{"compound": "rhombohedral LaAlO₃", "space_group": "R3̄c", "system": "substitutional Sr on the La site, charge state -1", "method": "DFT-r2SCAN", "remark": "such values missed their lab check, which had only other elements", "Al 2p ΔBE (initial state, defective minus perfect crystal, 4-atom average at 3.3 Å from the defect center) [eV]": -0.10}
{"compound": "rearranged form of bare C54-TiSi₂(001), after adsorbing 30.6 F per nm²", "system": "1.57 nm² surface cell", "method": "r2SCAN+rVV10", "remark": "a rebuilt layer, which a real surface needn't reach", "total number of ruptured back bonds in the cell": 55}
{"compound": "Cu diffusion along the Σ7 (21-30)[0001] symmetric tilt grain boundary in hcp Ru", "method": "DFT-r2SCAN", "remark": "this method missed its lab check", "segregation energy relative to the most stable site in bulk Ru (negative = favourable) [eV]": -0.68}
{"compound": "surface reaction CH₃CCHC(ads) → CH₂CCHC(ads) + H(ads) on ScSi(010) with mixed Sc/Si termination (c < a < b)", "method": "harmonic transition-state theory on rev-vdW-DF2", "remark": "this method missed its lab check on barriers", "lg(k_fwd/s⁻¹) at 200 °C": 1.8, "lg(k_fwd/s⁻¹) at 300 °C": 3.7, "lg(k_fwd/s⁻¹) at 400 °C": 5.0, "log10 of the reverse rate coefficient in s⁻¹ per surface site at 300 °C, for unit coverages of the reacting species": 6.4}
{"compound": "indium zinc oxide (amorphous, 1 In per 1 Zn)", "system": "O atom (bonded to 2 In and 2 Zn; 3.45 Å from the defect) at an O vacancy holding one H (charge +1; as H on metal; the missing O was bonded to 1 In and 3 Zn; nearest metals In at 1.8 Å, Zn at 2.1 Å, Zn at 2.3 Å, Zn at 3.1 Å and Zn at 3.3 Å)", "method": "DFT-r2SCAN", "remark": "not checked against measurements; a learned potential made the glass; includes a lasting rearrangement of the glass; without the cell's charged background, about 0.2 eV higher per unit of positive charge; with the core hole its sign may differ", "initial-state ΔBE(O 1s) vs. the O mean in the defect-free film [eV]": 0.33, "defect-induced initial-state shift in the O 1s binding energy of the same atom [eV]": 0.01}
{"compound": "surface-fluorinated monoclinic HfO₂(1̄11) (F coverage: 18.3 atoms/nm²)", "system": "reaction Hf(C2H5)* + F* + Zn(C2H5)2(g) → Hf(C2H5)2* + ZnF(C2H5)(g) at a top Hf atom (originally bonded to 6 F; already out on the surface, 6.3 Å from its lattice site), surface: rebuilt, cell area: 1.31 nm²", "method": "HSE06-D3(BJ)//r2SCAN+rVV10", "remark": "not checked against measurements; the surface has many rebuilt forms, and lower ones may exist; the surface is metastable, as it has a lower form", "reaction energy of ligand uptake [eV]": 1.13}
{"compound": "CoSi", "space_group": "P213", "system": "P trapped at a vacancy of Si", "method": "r2SCAN+rVV10 on rescaled r2SCAN geometries", "remark": "not checked against measurements", "log₁₀ c_v for 50% P trapping at 100 °C (c_v in vacancies per host atom)": -112.8, "log₁₀ c_v for 50% P trapping at 400 °C (c_v in vacancies per host atom)": -62.5, "log₁₀ c_v for 50% P trapping at 800 °C (c_v in vacancies per host atom)": -39.2}
{"compound": "an O vacancy near the interface of SiO2 on the polar faces of 4H-SiC", "system": "2.6 Å into the amorphous SiO2 from interface 2, the C face, (000-1), of 4H-SiC against SiO2, total charge 0, reaction: Si-Si + H2 → Si-H + H-Si", "method": "HISS", "remark": "one path at one site in one model; not checked against measurements", "formation energy of the initial state from the neutral site and gas-phase H₂ [eV]": 0.05, "transition-state energy relative to the isolated neutral site and gas-phase H₂ [eV]": 2.14, "energy change from the isolated neutral site and gaseous H₂ to the final state [eV]": -1.75}